formula, case, theory, remark, result
H-passivated Si(111) (initially one H per top-layer Si) with HCl added at a coverage of 5.2 nm⁻², "recoil ejection of SiCl3 from the surface, kick along the outward normal to the group SiCl3 as a whole, which has 1 Si-Si bond to the surface and whose Si lies 1.72 Å below the highest atom, 1.15 nm² cell at 0 K, one trajectory after a recoil of 6.102 eV, the departing fragment being the kicked atoms with any ligands that hung on them, less any that have broken away", r2SCAN molecular dynamics, -, force pulling the departing fragment back (at 18.39 fs) 1.37 eV/Å; force pulling the departing fragment back (at 35.99 fs) 1.75 eV/Å; force pulling the departing fragment back (at 55.79 fs) 1.91 eV/Å; force pulling the departing fragment back (at 77.79 fs) 1.96 eV/Å; force pulling the departing fragment back (at 104.19 fs) 1.91 eV/Å; force pulling the departing fragment back (at 137.19 fs) 1.81 eV/Å
one-layer MoS2 bearing 2.9 added Cl atoms per nm², "recoil ejection of MoCl3 from the surface, centre-of-mass kick of 1.534 eV on MoCl3 along the outward normal, anchored by 2 Mo-S bonds, Mo 2.06 Å under the highest atom, 1.40 nm² cell, 0 K, one trajectory, fragment defined as the kicked atoms plus attached ligands, excluding any that came off", r2SCAN molecular dynamics, -, force pulling the departing fragment back (at 45.73 fs) 1.66 eV/Å; force pulling the departing fragment back (at 117.92 fs) 1.28 eV/Å; force pulling the departing fragment back (at 245.32 fs) -0.39 eV/Å
"amorphous HfO2 with 6.7 OH per nm², then modified (OH replaced by Br: 0.8 per nm²)", "recoil ejection of HfBr from the surface, kick along the outward normal to the group HfBr as a whole, which has 6 Hf-O bonds to the surface and whose Hf lies 2.37 Å below the highest atom, 1.19 nm² cell at 0 K, one trajectory after a recoil of 15.79 eV, the departing fragment being the kicked atoms with any ligands that hung on them, less any that have broken away", r2SCAN molecular dynamics, "may be off, as the trajectory didn't conserve energy well; a learned potential made the glass", force pulling the departing fragment back (at 16.3 fs) 5.91 eV/Å; force pulling the departing fragment back (at 32.8 fs) 5.34 eV/Å; force pulling the departing fragment back (at 50.8 fs) 2.64 eV/Å; force pulling the departing fragment back (at 70.3 fs) 0.76 eV/Å; force pulling the departing fragment back (at 91.3 fs) 7.45 eV/Å; force pulling the departing fragment back (at 118.3 fs) 1.02 eV/Å